Calculated properties

r2SCAN+rVV10 gives a (100) slab of LaNbO4 in I41/amd, no. 141 an ionization energy of 7.30 eV. DFT (r2SCAN) gives a (001) slab of CsCu2PaSe4 in C2/m, no. 12 an ionization energy of 2.60 eV. DFT (r2SCAN) gives the (100) surface of CuBe2P2N5 in Cmc21 an ionization energy of 4.60 eV. r2SCAN+rVV10 gives the (010) surface of MoTeSe in Pnnm an ionization energy of 5.13 eV.